Computed values

[DFT-PBEsol] zircon-type GdVO₄, (100) plane strained biaxially by +1.5%: me* = 1.05 m_e
[DFT-PBEsol] Ba₂ZrGeO₆ (space group P4/mmm, tetragonal): me* = 0.39 m_e
[DFT (LDA)] KAlSiO₄ (space group I-4, tetragonal), (001) plane strained biaxially by -1.5%: me* = 0.50 m_e
[MVS] Sr4MgO5 (space group I4/m) (remark: doubtful): me* = 0.58 m_e
[LMBJ] SrTaH₇ (space group P2₁/m, monoclinic) (remark: doubtful): me* = 2.21 m_e
[r2SCAN+D3(BJ)] C₇H₆IN₃O₄S₂ (space group P1, triclinic) (remark: doubtful): me* = 4.46 m_e
[DFT-HSE06] LiCN (space group Pnma, orthorhombic), shear strain of +3.6% between the [001] and [010] directions: me* = 1.33 m_e
[DFT-PBEsol] SrMoS₄ (space group I4₁/amd, tetragonal): me* = 0.52 m_e
[DFT-r2SCAN] CsRbVF₂Br₄ (space group I-4m2, tetragonal) (remark: doubtful): me* = 9.19 m_e
[DFT-PBEsol] Ca₂SbPO₆ (space group Cmcm, orthorhombic): me* = 0.88 m_e
[TASK] wurtz-stannite AgCd₂GaS₄, (001) plane strained biaxially by -4.5%: me* = 0.21 m_e
[DFT-r2SCAN] PbTl2Se2O8 (space group R-3m): me* = 0.65 m_e
[r2SCAN+rVV10] KMgBiI₆ (space group P312, trigonal), +1.5% biaxial (0001) strain at constant perpendicular cell length: me* = 0.97 m_e
[DFT-PBEsol] Pb5Se3Te2 (space group C2/m), at 1.5 GPa (remark: doubtful: the gap is so narrow that the bands may be inverted): me* = 0.11 m_e
[r2SCAN+D3(BJ)] InGaS3 (space group R3m): me* = 0.27 m_e
[MGGAC] CsAuHgTe₂ (space group Cmme, orthorhombic): me* = 0.48 m_e
[DFT-r2SCAN] Rb3NaAu2P2 (space group Pm): me* = 0.36 m_e
[rVV10] CB₄Cl₆O (space group R3m, rhombohedral) (remark: doubtful): me* = 2.14 m_e
[DFT-r2SCAN] CsAg₂AuS₂ (space group C2/c, monoclinic): me* = 0.48 m_e
[r2SCAN+D3(BJ)] K₂AgAuSe₂ (space group C2/m, monoclinic), cell parameters taken from K₂AgAuS₂: me* = 0.37 m_e
[DFT-PBEsol] SnSiO4 (space group P4122): me* = 0.55 m_e
[DFT-r2SCAN] X2-Y₂SiO₅, (010) plane strained biaxially by +0.5%: me* = 0.59 m_e
[DFT-PBEsol] ZnAg₂SiTe₃S (space group P1, triclinic): me* = 0.10 m_e
[rVV10] C17H10N5O8Se4 (space group P-1): me* = 5.62 m_e